r2SCAN with HSE06 band edges gives a vacancy on the beryllium sublattice (V_{Be}) in Be2SrN2 in No. 140 an emission width at 300 K (electron capture at charge 0) of 0.46 eV.
r2SCAN with HSE06 band edges gives substitutional fluorine on the oxygen site (F_{O}) in β-NbBiO4 (site 2i at 0.46 0.17 0.86) (remark: further charges may be stable) an emission width at 300 K (hole capture at charge 0) of 0.57 eV.
r2SCAN with HSE06 band edges gives vanadium on the calcium site in VCa2O4Cl in No. 57 (site 4d at 0.36 0.53 0.25) an emission width at 300 K (hole capture at charge 0) of 0.63 eV.
r2SCAN with HSE06 band edges gives Rh on Hf's site in HfO2 in Pca21 (remark: further charges may be stable) an emission width at 300 K (hole capture at charge -2) of 0.69 eV.
DD-RSH-CAM gives Cr on Mg's site in Cu2MgSiSe4 in Pmn21 an emission width at 300 K (hole capture at charge -1) of 0.23 eV.
HSE06 hybrid DFT gives substitutional hydrogen on the oxygen site (H_{O}) in cubic Sc2O3 in No. 206 an emission width at 300 K (hole capture at charge 0) of 0.65 eV.
r2SCAN with HSE06 band edges predicts that a vacancy on the indium sublattice (V_{In}) in InCuSiS4 in No. 82 (remark: further charges may be stable) has an emission width at 300 K (electron capture at charge -2) of 0.28 eV.
r2SCAN with HSE06 band edges gives Ca on La's site in La2MgNiO6 in R-3 an emission width at 300 K (electron capture at charge 0) of 0.46 eV.
r2SCAN with HSE06 band edges predicts that sodium on the calcium site (Na_{Ca}) in NaCaSiO4H in No. 4 (remark: further charges may be stable) has an emission width at 300 K (electron capture at charge 0) of 1.00 eV.
r2SCAN+rVV10 with HSE06 band edges predicts that substitutional phosphorus on the sulfur site (P_{S}) in BaTeS3 in No. 62 (site 8d at 0.12 0.51 0.84) has an emission width at 300 K (electron capture at charge 0) of 0.37 eV.
r2SCAN+rVV10 with HSE06 band edges predicts that substitutional vanadium on the magnesium site in AlMgYSe4 in No. 74 (remark: further charges may be stable) has an emission width at 300 K (hole capture at charge 0) of 0.31 eV.
r2SCAN with HSE06 band edges predicts that Co on Zn's site in zinc-blende ZnSe in F-43m (remark: further charges may be stable) has an emission width at 300 K (hole capture at charge -1) of 0.25 eV.